DFT results

formula; system; functional; remark; out-of-plane IR intensity per cell [km/mol]
H/Si(100)-(2×1) at 1 ML coverage (one H on each dimerized Si); band of the bend of SiH bonded to three Si (16 modes per cell), 1.2 nm² cell; r2SCAN+rVV10; "not checked against measurements; this method's intensities are noisy on Si and Ge, and weak ones by twofold or more"; 1.7
α-cristobalite SiO₂(101) slab bearing 4.9 single silanols (≡Si-OH) per square nanometer of surface; band of the rock of CH3 bonded to O (4 modes per cell) at the reacting site after the step O-H* + Si(nPr)(OMe)3 → O-Si(nPr)(OMe)2* + MeOH, 1.6 nm² cell; rev-vdW-DF2; "not checked against measurements; the product may have lower forms"; 2.9